Q: What does r2SCAN meta-GGA give for rhombohedral AgYSe$_2$ (space group R$\bar{3}$m)?
A: The enthalpy of formation is -1.40 eV atom⁻¹.

Task: estimate the PET-OMat-S (machine-learned potential) result for rhombohedral Mn$_{17}$La$_2$ (space group R$\bar{3}$m).
Answer: enthalpy of formation 0.03 eV atom⁻¹

Q: What does HSE06 hybrid DFT give for Ag2Zn3Ga3 (space group R32)?
A: The enthalpy of formation is -0.01 eV atom⁻¹.

Q: What does GGA-PBEsol give for orthorhombic Sn$_3$Cu$_7$Co$_2$ (space group Imm2)?
A: The enthalpy of formation is 0.04 eV atom⁻¹.

Task: estimate the GGA-PBEsol result for rhombohedral Na$_3$AsSe$_3$ (space group R3c).
Answer: enthalpy of formation -0.77 eV atom⁻¹

Q: What does GGA-PBEsol give for trigonal AlIn$_2$PAs$_2$ (space group P3m1)?
A: The enthalpy of formation is -0.26 eV atom⁻¹.

Q: What does r2SCAN meta-GGA give for tetragonal Ga$_2$Pd$_9$Ta (space group I4/mmm) (I4/mmm configuration, 67% heteroatomic pairs)?
A: The enthalpy of formation is -0.50 eV atom⁻¹.

Q: What does rev-vdW-DF2 give for trigonal SnHf$_2$S$_5$Se (space group P3m1)?
A: The enthalpy of formation is -1.26 eV atom⁻¹.

Task: estimate the vdW-DF3-opt1 result for trigonal Zn$_3$MgS$_3$Te (space group P3m1) (remark: doubtful: it includes the strain energy of another functional's geometry).
Answer: enthalpy of formation -0.88 eV atom⁻¹

Task: estimate the DFT-LDA result for orthorhombic NiIrCrTa (space group Pmmm).
Answer: enthalpy of formation -0.29 eV atom⁻¹

Task: estimate the vdW-DF3-opt1 result for tetragonal AuVTi$_2$ (space group P4$_2$/mmc).
Answer: enthalpy of formation -0.29 eV atom⁻¹

Task: estimate the PET-MAD-S 1.6 (machine-learned potential) result for ZrTaNbWS8 (space group Cm) (remark: doubtful: it includes the strain energy of another functional's geometry).
Answer: enthalpy of formation -1.22 eV atom⁻¹